formula	system	functional	remark	number of broken back bonds in the cell
a-SiO2 with surface OH (rearranged structure) after OH → Cl exchange at 2.8 sites/nm²	1.45 nm² cell	r2SCAN+rVV10	a rebuilt layer, which a real surface needn't reach; one patch of a glass that a learned potential made	2
a rearranged form of bare C54-TiSi2(001), after adsorbing 0.6 Cl per nm²	1.57 nm² cell	r2SCAN+rVV10	a rebuilt layer, which a real surface needn't reach	5
AlN(10-10), with one NH2 on each top Al and one H on each top N, after replacing 2.2 NH2 per nm² by F	0.93 nm² cell	r2SCAN+rVV10	-	0.0
initially bare monoclinic ZrO2(-111), after adsorbing 10.5 HBr per nm²	1.33 nm² cell	r2SCAN+rVV10	a rebuilt layer, which a real surface needn't reach	17
hydroxylated MgO (111) facet (initially 13.1 bridging OH/nm²) at a surface uptake of 8.7 HF/nm²	0.92 nm² cell	r2SCAN+rVV10	a rebuilt layer, which a real surface needn't reach	24
initially bare Ge(100), with buckled dimers (p(2×2)), after adsorbing 6.3 HCl per nm²	1.28 nm² cell	r2SCAN+rVV10	a rebuilt layer, which a real surface needn't reach	4
HCl-dosed m-HfO2(-111), initially clean, at an uptake of 0.8 HCl nm⁻²	1.31 nm² cell	r2SCAN+rVV10	-	0.0
initially bare β-Si3N4(10-10), after replacing 3.0 N per nm² by 3 F each	1.32 nm² cell	r2SCAN+rVV10	a rebuilt layer, which a real surface needn't reach	3
bare Al(111) following oxygen adsorption, 10.9 × 10¹⁴ cm⁻² O added	0.83 nm² cell	r2SCAN+rVV10	-	0.0
initially clean w-ZnO(10-10) after exchanging 4.5 O per nm² for 2 F each	1.34 nm² cell	r2SCAN+rVV10	-	0.0
(2×1) Si(100) with H on every dimer atom, one each, after 0.8 nm⁻² of the H is displaced by Cl	1.18 nm² cell	r2SCAN+rVV10	-	0.0
hydroxylated anatase TiO2(001) with a terminal OH coverage of 4.7 per nm², in which 1.6 OH per nm² have been replaced by Br	1.28 nm² cell	r2SCAN+rVV10	a rebuilt layer, which a real surface needn't reach	1
initially bare TiN(100), after adsorbing 1.4 F per nm²	0.71 nm² cell	r2SCAN+rVV10	-	0.0
initially bare RuAl(110), after adsorbing 12.0 F per nm²	1.00 nm² cell	r2SCAN+rVV10	a rebuilt layer, which a real surface needn't reach; r2SCAN+rVV10's magnetism here may be an artefact	25
initially bare NiAl(110), after adsorbing 1.1 I per nm²	0.92 nm² cell	r2SCAN+rVV10	-	0.0
bare Rh(100) following oxygen adsorption, 7.0 × 10¹⁴ cm⁻² O added	1.15 nm² cell	r2SCAN+rVV10	its electronic state is in doubt	0.0